Calculated properties

## third transition state in the aqueous oxidation of the Ge-Ge bond of GeH(GeH3)(OH)-GeH3 (a cluster model of germanium) by H2SO5, 3 further explicit waters, etchant at 1 mol/L, its parts already together, multistep oxidation; at this point: 2 Ge-O bonds form, Ge-Ge breaks and O-O breaks
B3LYP-D4/C-PCM results
length of the Ge–Ge bond to the leaving group: 2.557 Å
imaginary frequency magnitude: 494 cm⁻¹
d(Ge–O) of the forming bond: 2.968 Å
attack angle relative to the bond to the leaving group: 140 deg

## the intermediate in the aqueous cleavage of the Ge-Ge bond of Ge(SiH3)2(OH)-GeH3 (a cluster model of SiGe) by HF2⁻, 3 further explicit waters, etchant at 1 mol/L, direct path with no adduct; at this point: with the bond broken and a new group on the center
B3LYP-D4/C-PCM results
length of the Ge–Ge bond to the leaving group: 3.884 Å
internuclear separation R(Ge–F) of the new bond: 1.842 Å
angle between the newly formed bond and the leaving-group bond: 174 deg

## first transition state in the aqueous cleavage of the Ge-Ge bond of Ge(OH)3-GeH3 (a cluster model of germanium) by water (helped by H3PO4), 3 further explicit waters, etchant at 1 mol/L, associative path; at this point: Ge-O forms and H transfer
B3LYP-D4/C-PCM results
length of the Ge–Ge bond to the leaving group: 2.435 Å
imaginary frequency magnitude: 506 cm⁻¹
d(Ge–O) of the forming bond: 2.417 Å
attack angle relative to the bond to the leaving group: 82 deg

## the first transition state in the aqueous oxidation of the Ge-Ge bond of Ge(GeH3)(OH)F-GeH3 (a cluster model of germanium) by peracetic acid, 3 further explicit waters, etchant at 1 mol/L, multistep oxidation; at this point: Ge-O forms and 3 H transfers
B3LYP-D4/C-PCM results
length of the Ge–Ge bond to the leaving group: 2.449 Å
imaginary frequency magnitude: 481 cm⁻¹
d(Ge–O) of the forming bond: 2.405 Å
attack angle relative to the bond to the leaving group: 83 deg

## the intermediate in the aqueous cleavage of the Ge-Ge bond of GeH(GeH3)2-GeH3 (a cluster model of germanium) by water (helped by NH3), 3 further explicit waters, etchant at 1 mol/L, direct path with no adduct; at this point: with the bond broken and a new group on the center
B3LYP-D4/C-PCM results
length of the Ge–Ge bond to the leaving group: 4.378 Å
internuclear separation R(Ge–O) of the new bond: 1.851 Å
angle between the newly formed bond and the leaving-group bond: 45 deg

## second transition state in the aqueous oxidation of the Ge-Ge bond of Ge(OGeH3)(GeH3)2-GeH3 (a cluster model of germanium under its native oxide) by peracetic acid, 3 further explicit waters, etchant at 1 mol/L, multistep oxidation; at this point: Ge-O forms, Ge-Ge breaks, O-O breaks and H transfer
B3LYP-D4/C-PCM results
length of the Ge–Ge bond to the leaving group: 2.587 Å
imaginary frequency magnitude: 507 cm⁻¹

## second transition state in the aqueous cleavage of the Ge-Ge bond of GeH-Ge at a corner of a ten-atom cage cut from germanium and capped with H, as on a (111) face (a cluster model of germanium) by water, 3 further explicit waters, in pure water, direct path with no adduct; at this point: H transfer
B3LYP-D4/C-PCM results
length of the Ge–Ge bond to the leaving group: 4.229 Å
imaginary frequency magnitude: 1315 cm⁻¹

## the transition state in the aqueous oxidation of the Ge-Ge bond of Ge(GeH3)2(OH)-GeH3 (a cluster model of germanium) by H2SO5, 3 further explicit waters, etchant at 1 mol/L, its parts already together, one-step oxidation; at this point: 2 Ge-O bonds form, Ge-Ge breaks, O-O breaks and H transfer
B3LYP-D4/C-PCM results
length of the Ge–Ge bond to the leaving group: 2.574 Å
imaginary frequency magnitude: 520 cm⁻¹
d(Ge–O) of the forming bond: 2.368 Å
attack angle relative to the bond to the leaving group: 61 deg